Computed values

- HZO (HfZrO<sub>4</sub>) in Pc, point defect O<sub>i</sub>, polar orthorhombic phase, Hf and Zr in alternate (001) planes, charge -2, atom: Zr with 8 O at 2.04 to 2.62 Å, 2.1 Å from the defect: r²SCAN ΔSCF (remark: such values missed their lab check, which had only other elements) ΔBE(Zr 3d) vs. defect-free bulk -0.33 eV, initial-state contribution to the Zr 3d core-level shift relative to the perfect crystal -0.25 eV, final-state contribution to the Zr 3d core-level shift relative to the perfect crystal -0.08 eV
- W native oxide, modeled as a-WO<sub>3</sub> with 4.1 OH/nm², reaction O-H* + Ru(EtCp)(NC4H4) → O-Ru(EtCp)* + pyrrole (Ru(EtCp)(NC4H4) = (ethylcyclopentadienyl)(pyrrolyl)ruthenium), in-plane cell area 1.46 nm²: r²SCAN+rVV10 (remark: one patch of a glass that a learned potential made) d_Ru-O (new bond, product state) 2.01 Å